Li2Mg2TeO6 in C2/m by DFT-r2SCAN => energy above the convex hull 52 meV atom⁻¹, atomization energy per atom 4.52 eV/atom, density 4.14 g/cm3, formation enthalpy with spin-orbit coupling -2.157 eV/atom